Simulation summary

harmonic transition-state theory on optB88-vdW//rev-vdW-DF2 gives the reaction Hf(CH3O)(MeCp)2(CH3)* → Hf(CH3O)(MeCp)2* + CH3* on Hf/N-terminated HfN(100) (remark: the same calculation in rev-vdW-DF2 missed its lab check on barriers; DFT didn't follow the whole path) a log10 of the rate constant of the forward reaction in s⁻¹ at 200 °C of 3.5, a log10 of the rate constant of the forward reaction in s⁻¹ at 300 °C of 5.0, a log10 of the rate constant of the forward reaction in s⁻¹ at 400 °C of 6.0, a log10 of the reverse reaction rate per site in s⁻¹ at unit coverages and 300 °C of 3.4 and a log₁₀ of the surface reaction probability per collision from the gas phase at 300 °C of 0.0.
RPBE + harmonic transition-state theory on rescaled rev-vdW-DF2 geometries and vibrations gives inward diffusion of O at the Si-terminated C49-TiSi2(021) surface (axes a < c < b, the most weakly bound atom of an adsorbed layer of 9.8 O atoms/nm² (8 per cell), with the others left on the surface, from its most stable site up to 2.37 Å deep to that 2.37 to 4.73 Å deep) (remark: not checked against measurements; the real surface would probably be partly covered by its own adatoms; the layer reconstructs the surface, and other reconstructions may be lower; a whole plane shifted sideways, so it may depend on the slab's size; metastable, as a structure with another adatom moved lies over 1 eV lower) a common logarithm of the first-order rate constant (s⁻¹) at 200 °C of -4.1, a common logarithm of the first-order rate constant (s⁻¹) at 300 °C of -1.1 and a common logarithm of the first-order rate constant (s⁻¹) at 400 °C of 1.0.
r2SCAN+rVV10 gives a (10-10) slab in vacuum with 6 cation layers cleaved from bulk wurtzite ZnO (space group P6_3mc) (2×1 cell, bare, doped with 1 Ca for Zn per 34 Å² cell, dopants in the outermost cation layer) (remark: not checked against measurements) an average bond-vector change from doping in cation layer 1, counting from the doped side of 0.23 angstrom, an average bond-vector change from doping in cation layer 2, counting from the doped side of 0.03 angstrom, an average bond-vector change from doping in cation layer 3, counting from the doped side of 0.01 angstrom, an average bond-vector change from doping in cation layer 4, counting from the doped side of 0.00 angstrom, an average bond-vector change from doping in cation layer 5, counting from the doped side of 0.00 angstrom and an average bond-vector change from doping in cation layer 6, counting from the doped side of 0.00 angstrom.
HSE06 ΔSCF on r2SCAN geometries predicts that an O atom (neighbours Ga at 1.83 Å (which has 4 O), Ga at 1.85 Å (3 O), Zn at 1.99 Å (4 O); 3.44 Å from the defect) at an O vacancy holding one H (charge -1; as H on metal; the missing O was bonded to 2 Ga and 1 Zn; nearest metals Ga at 1.4 Å, Ga at 2.0 Å, Zn at 2.0 Å, Ga at 3.3 Å and Ga at 3.5 Å) in gallium zinc oxide (amorphous, 1 Ga per 1 Zn) (remark: not checked against measurements; a learned potential made the glass; metals trap two of the electrons; includes a lasting rearrangement of the glass; without the cell's charged background, about 0.2 eV higher per unit of positive charge) has an O 1s chemical shift in binding energy, referenced to the average of all O sites in the defect-free film of -0.18 eV.